First-principles data

crystal, space group, case, theory, remark, "energy of the true interstitial above the lowest form, where it takes a host atom's site [eV]"
dinickel silicide (Ni2Si), Pnma, "gallium diffusing interstitially, lattice parameters b < a < c", PBEsol on r2SCAN geometries, not checked against measurements, 0.96